Crystal & Space group & Case & Method & Remark & Result \\
\hline
MoNbN2 & No. 187 & - & PBEsol & - & lowest optical phonon at the zone centre (negative if imaginary) 162.8 cm⁻¹ \\
3R-Nb2CS2 & - & 2D sheet, number of layers: 2 & r2SCAN+D3(BJ) & - & cleavage energy 0.51 J/m2 \\
Ag2Ti2SiGe & Pmn21 & (100) surface, 3.8 Å film & r2SCAN & - & surface energy 1.37 J/m2 \\
β-RuP4 & P-1 & neutral P vacancy (site 2 of 6), 30-atom cell & vdW-DF-cx & doubtful: the moment doesn't fit the electron count, so bands are partly filled on this k-mesh & net spin moment of the cell 0.687 μB; largest spin moment on one atom 0.148 μB \\